First-principles data

## AlCo2Rh2Ti2Zn (space group No. 115)
r²SCAN results
formation energy: -0.67 eV/atom